Simulation summary

G0W0 from r2SCAN + r2SCAN relaxation energies run on alpha-Al2O3 in R-3c, Re on Al's site (remark: spin-orbit coupling matters here, and is left out; less sure for a partly filled d or f shell; the host's gap may be too narrow; not converged with the cell's size; not checked against measurements) finished: ε(-/2-) − E_v = 7.94 eV
HSE06 run on cubic Y2O3, nitrogen-for-oxygen substitution neighboring a hydrogen interstitial, lowest-energy structure taken separately for each charge (remark: the pair may not be bound; not checked against measurements) finished: ε(3+/0) − E_v = 1.25 eV, pressure coefficient of the energy separation from the VBM up to the (+3/0) level = -14 meV/GPa, pressure coefficient of E_C − ε(+3/0) = 43 meV/GPa
HSE06 run on O-site N dopant in amorphous InGaZnO (In/Ga/Zn = 1/4/1), at an O site with original Ga–O bond lengths of 1.81, 1.93 and 1.94 Å (remark: a learned potential made the glass; not checked against measurements, and a related check on crystals missed; one site in one model; includes a lasting rearrangement of the glass) finished: ε(+/-) − E_v = 1.80 eV
PBEsol on r2SCAN geometries run on extra Rh atom in organosilicate glass (SiCOH) with one methyl group to each Si, energetically preferred site of each cell, arithmetic mean over cells (remark: not checked against measurements; the glass is a bond-switching model) finished: ε(0/-) − E_v = 3.45 eV
r2SCAN with HSE06 band edges run on ceria (CeO2) in Fm-3m, no. 225, silicon-for-cerium substitution (remark: r2SCAN misplaces the host's 4f levels; the host's gap may be too narrow; the carriers probably lie mostly on the host's atoms) finished: ε(4+/3+) − E_v = 0.43 eV, E_c − ε(4+/3+) = 3.19 eV, ε(3+/0) − E_v = 1.24 eV, E_c − ε(3+/0) = 2.38 eV
r2SCAN with HSE06 band edges + a polaron self-interaction correction run on Si2CN4 in Aea2, no. 41, phosphorus-for-carbon substitution (remark: the host's gap may be too narrow; this method missed its lab check) finished: ε(0/-) − E_v = 2.91 eV, E_c − ε(0/-) = 2.86 eV
HSE06 run on 4H-SiC, palladium-for-silicon substitution, Wyckoff 2b site, 4-fold coordinated by C, mean neighbour distance 1.89 Å (remark: less sure for a partly filled d or f shell; the host's gap may be too narrow) finished: ε(-/2-) − E_v = 2.56 eV, E_c − ε(-/2-) = 0.58 eV
HSE06 run on zincblende InAs in F-43m, no. 216, niobium-for-indium substitution (remark: spin-orbit coupling matters here, and is left out; less sure for a partly filled d or f shell; this method missed its lab check) finished: ε(+/0) − E_v = 0.35 eV, E_c − ε(+/0) = 0.08 eV